DFT results

Within DD-RSH-CAM, the point defect Cl_i in CuAu-ordered GaAlAs2 (P-4m2) (alloy with ordered site occupancies) (remark: a lower state may be missing; this method missed its lab check) is found to have a highest stable charge of 1 e and a lowest stable charge of -1 e. Within DFT-HSE06, the point defect Si_i in 2H-tungsten diselenide (P6_3/mmc) (remark: a lower state may be missing; a further charge may be stable; this method missed its lab check) is found to have a highest stable charge of 2 e and a lowest stable charge of -2 e. Within DD-RSH-CAM, the point defect Pd_In in zinc-blende indium arsenide (F-43m) (remark: a lower state may be missing; a charge may not be stable; a further charge may be stable; this method missed its lab check) is found to have a highest stable charge of 0.00 e and a lowest stable charge of -1 e. Within r²SCAN with HSE06 band edges, the point defect S_O in B-tantalum pentoxide (4e Wyckoff site, 2 Ta neighbours, mean distance 1.91 Å) (remark: a further charge may be stable) is found to have a highest stable charge of 6 e and a lowest stable charge of 0.00 e. Within DD-RSH-CAM, La on Zr's site in ZrO2 (Pca21) (remark: this method missed its lab check) is found to have a highest stable charge of 1 e and a lowest stable charge of -1 e. Within DFT-HSE06, the point defect Ta_i in cubic gallium arsenide (remark: a lower state may be missing; this method missed its lab check) is found to have a highest stable charge of 2 e and a lowest stable charge of 0.00 e. The point defect Sc_Sn in tetragonal rutile tin dioxide was studied in DFT-HSE06 (remark: a lower state may be missing; the carriers may be the host's own; a charge may not be stable; a further charge may be stable; not checked against measurements), where its highest stable charge equals 1 e. The point defect C_i in As1 In4 P3 (P-43m) (alloy with ordered site occupancies) was studied in r²SCAN+rVV10 with HSE06 band edges (remark: a charge may not be stable; a lower state may be missing), where its highest stable charge equals 2 e. Within dielectric-dependent range-separated hybrid r²SCAN, S-site F in free-standing 2H-MoS2 single layer is found to have a highest stable charge of 1 e and a lowest stable charge of -1 e. Within DD-RSH-CAM, interstitial Co in beta-Ga2O3 (C2/m) (remark: a lower state may be missing; the carriers may be the host's own; a charge may not be stable; a further charge may be stable; this method missed its lab check) is found to have a highest stable charge of 5 e. The point defect As_Cu in cuprite (cuprous oxide) was studied in DFT-HSE06, where its highest stable charge equals 1 e. Within DD-RSH-CAM, the point defect B_i in cubic calcium fluoride (remark: a lower state may be missing; a further charge may be stable; this method missed its lab check) is found to have a highest stable charge of 3 e and a lowest stable charge of -3 e. antimony adatom on free-standing single-layer 1T-PtSe2 was studied in DFT-HSE06, where its highest stable charge equals 1 e and its lowest stable charge equals -1 e. Within DFT-HSE06, Na on Sn's site in free-standing monolayer 1T-SnS2 (remark: a further charge may be stable) is found to have a highest stable charge of 0.00 e and a lowest stable charge of -1 e. Within DFT-HSE06, the point defect Cl_i in alpha-tin monoxide (P4/nmm) (remark: a lower state may be missing; this method missed its lab check) is found to have a highest stable charge of 1 e and a lowest stable charge of 0.00 e. Within r²SCAN with HSE06 band edges, the point defect Ag_i in hexagonal gallium nitride (remark: a lower state may be missing; a further charge may be stable) is found to have a highest stable charge of 1 e and a lowest stable charge of 0.00 e.